First-principles data

[DFT (PBEsol)] Sc5P4O (space group I4, No. 79), vanadium at the scandium position (13-fold site), 1 out of 15: density of states within about 0.4 eV of the Fermi level = 0.281 states/eV per atom, spin polarisation near the Fermi level = 22.24 %, net spin moment of the cell = 2.145 μB, largest spin moment on one atom = 1.642 μB
[DFT (PBEsol)] Al5Cu (space group P-3m1, No. 164), lead at the aluminum position (site 3 of 3), 1 out of 20: density of states within about 0.4 eV of the Fermi level = 0.395 states/eV per atom
[MS-B86bl] AlGaIn4P6 (space group P3m1, No. 156), neutral phosphorus vacancy (site 2 of 6), 48 atoms/cell (remark: doubtful: the moment doesn't fit the electron count, so bands are partly filled on this k-mesh): net spin moment of the cell = 0.551 μB, largest spin moment on one atom = 0.049 μB
[PET-MAD-S 1.6 (machine-learned potential)] BiCuPd6 (space group P4/mmm, No. 123), neutral copper on the palladium site (next to 2 Bi, 2 Cu and 8 Pd), 32-atom supercell, elemental reference states: formation energy = 0.18 eV
[DFT-LDA] SnGe5 (space group P2_1/m, No. 11), gallium at the tin position, 1 out of 8 (remark: doubtful: it includes the strain energy of another functional's geometry): substitution energy = -0.16 eV
[r2SCAN meta-GGA] Nb3C2 (space group R-3c, No. 167): lattice constant a = 5.476 Å, lattice constant c = 15.04 Å
[SevenNet-l3i5 (machine-learned potential)] HgAlBSnO6 (space group R3, No. 146): volume = 12.5 Å³ per atom
[DFT (PBEsol)] ZnCoZr (space group P-62m, No. 189): lattice constant a = 6.776 Å, lattice constant c = 3.364 Å, density = 8.027 g/cm³, mean distance to the nearest neighbour = 2.531 Å, mean distance from Zn to its 12 nearest neighbours = 2.785 Å
[DFT (PBEsol)] trirutile-type Bi2MgO6, silver at the bismuth position, 1 out of 8: substitution energy = 5.04 eV
[r2SCAN meta-GGA] NaCl-type YSe(001), 11.4 Å thick layer: surface energy = 0.47 J/m²
[HLE17] SnZrS4 (space group Pmn2_1, No. 31), two-dimensional structure, 2 monolayers (remark: doubtful): hole mass (harmonic mean over directions) = 0.427 m_e
[HSE06 hybrid DFT] ZnBa2AsSb (space group P2_1/m, No. 11): computed band gap = 0.97 eV
[r2SCAN meta-GGA] Al5Ir2NiCo2 (space group Cm, No. 8): density = 9.254 g/cm³, mean distance to the nearest neighbour = 2.502 Å, lattice constant a = 12.41 Å, lattice constant b = 4.128 Å, lattice constant c = 5.071 Å, β of the conventional cell = 106.1 °
[DFT (PBEsol)] Rh2Ta(001) (space group Cmcm, No. 63), 5.8 Å thick layer: work function = 4.80 eV
[r2SCAN meta-GGA] SnPd2Sc (space group P6_3/mmc, No. 194): lattice constant a = 4.477 Å, lattice constant c = 8.545 Å, density = 8.432 g/cm³, mean distance to the nearest neighbour = 2.736 Å, shortest distance between two atoms = 2.689 Å
[PET-MAD-S 1.6+D3(BJ) (machine-learned potential)] CaBaLi2P2 (space group P-3m1, No. 164): shear modulus (Hill average) = 33.81 GPa, Young's modulus (Hill average) = 82.16 GPa, elastic constant C11 = 102.4 GPa, elastic constant C12 = 16.68 GPa, elastic constant C13 = 33.93 GPa, elastic constant C33 = 62.98 GPa